Simulation summary

(10-10)-oriented NiAs-type titanium(II) sulfide surface, slab thickness = 8.3 Å by PBE -> work function 3.9 eV
rhombohedral TiCrC2 in No. 166 by PBEsol -> density of states within about 0.2 eV of the Fermi level 0.479 states/eV per atom, mean Fermi velocity 2.878 10⁵ m/s
CuAu-I GaAlAs2, tin-for-gallium substitution, on 1 of 8 sublattice sites by PBE (remark: doubtful: it includes the strain energy of another functional's geometry) -> substitution energy 1.4 eV
Cr4SO3Br4, two-dimensional (2D) nanosheet by PBEsol -> calculated band gap 0.4 eV
cubic InGa3Sb4 in No. 215 by PBE (remark: doubtful) -> transverse speed of sound in a polycrystal 1.807 km/s, elastic Debye temperature 190.5 K
cubic manganese metal in No. 225 by MEAM (force field) -> bulk modulus 136 GPa; vs experimental value: Mn (I-43m): bulk modulus 118 GPa (293 K)
triclinic Sb4Te3Se3 in No. 1, neutral antimony vacancy (site 3 of 4), supercell size: 30 atoms, reference: pure elements by PET-OMAD-S (machine-learned potential) -> formation energy 1.3 eV
trigonal Sn3SSeTe in No. 156, neutral selenium self-interstitial, periodic cell with 24 atoms by LDA -> calculated gap between filled and empty levels 0.119 eV